When interstitial F in amorphous InGaZnO4 (at a site where it rests at charge -1 as a fluoride ion, with F bonded to Zn at 1.99 Å, Zn at 2.08 Å, Zn at 2.44 Å, Fermi level at the conduction band minimum, against ½F2) is calculated with HSE06 (relaxed in HSE06) (remark: a learned potential made the glass; not checked against measurements; one site in one model), the formation energy of the defect in the -1 charge state is -2.96 eV.